single absorbed water molecule in amorphous InGaZnO$_4$ (as H2O or 2 OH), at a site beside a void where it rests at charge 0 as two hydroxyls, with O bonded to In at 2.15 Å, In at 2.25 Å, Ga at 2.27 Å, and O bonded to Zn at 2.05 Å, Zn at 2.12 Å, In at 2.38 Å, Fermi level at the conduction band minimum, against water vapour
functional: r2SCAN meta-GGA
remark: a learned potential made the glass; not checked against measurements, and a related check on crystals missed; without dispersion; one site in one model
formation energy (charge 0): -0.60 eV

amorphous SiO2 with 4.1 OH per nm², MoCl5 adsorbed on a full inhibitor layer of ethanol (bound by EtOH + OH* → C2H5O* + H2O; 3.4 per nm²), 1.45 nm² cell, gas at 10 Pa
functional: transition-state theory on optB88-vdW//r2SCAN+rVV10
remark: not checked against measurements; one patch of a glass that a learned potential made; the slab has a lower form; with estimated vibrations
log10 of the equilibrium fractional coverage by the intact molecule, ignoring reactions (400 °C): -7.2